First-principles data

DFT (r2SCAN) run on NiPd3Au7 (Cm) finished: maximum magnetic moment on an individual atom = 0.94 Bohr magnetons, magnetisation μ_0M = 0.00 T, magnitude of the spin polarisation of the Fermi-level density of states = 0.00 %, energy of the lowest non-ferromagnetic order relative to the ferromagnetic state = -7 meV per magnetic atom